DFT results

Crystal	Space group	System	Method	Result	observed
orthorhombic dicalcium plumbide (Ca2Pb)	Pnma, orthorhombic	(100) surface, 14.7 Å slab	HSEsol	calculated electronic band gap 0.51 eV	bulk Ca2Pb (PbCl2 type, Pnma): band gap 0.46 eV
CdInSbSe	R3m	(11-20) surface, 13.4 Å film	HSE06	surface formation energy 0.32 J m-2	-
hexagonal ordered GaTe0.5Se0.5	P63mc, hexagonal	-	HSE06+D3	cell volume per atom 27.9 Å³/atom	-
(10-10) hexagonal YCu3Ga2 surface	P63/mmc, hexagonal	10.6 Å slab	LDA	N(E) within ~0.2 eV of E_F 0.458 states/eV per atom	-
Ca3Mg2Au3	P-31m	neutral Ca vacancy, 48-atom cell	r²SCAN	N(E) within ~0.4 eV of E_F 0.490 states/eV per atom	-
CNAS (Ca3Al3Si2NbO14)	-	Pb-for-Al substitution (Pb(Al)), site fraction 1/6	GGA-PBEsol	calculated occupied-unoccupied gap 0.189 eV	-
trigonal CsK2YbP2O8	P-3m1, trigonal	Se-for-O substitution (Se(O)) (site 1 of 2), site fraction 1/16	GGA-PBEsol	substitution energy 3.31 eV	-
(10-10) hexagonal Ti3Nb3Ge2Si surface	P-62m, hexagonal	17.7 Å slab	GGA-PBEsol	surface formation energy 2.42 J m-2	-